First-principles data

bare Cu(111), surface Cu atom (bonded to 9 Cu, and to Cl and Al of the adsorbate; 0.1 Å above the adsorbate-free surface's top heavy atom; one of 2 alike) beside intact adsorbed AlCl3, coverage 1.14 per nm²
functional: r2SCAN ΔSCF on r2SCAN+rVV10 geometries
remark: its lab check passed, but had no case like this
copper 2p3/2 electron binding energy below the Fermi level after calibration against a single experimental peak: 932.72 eV
Cu 2p3/2 BE shift from the substrate signal: -0.08 eV
Cu 2p3/2 initial-state shift vs. the substrate line: -0.12 eV
Cu 2p3/2 final-state shift vs. the substrate line: 0.04 eV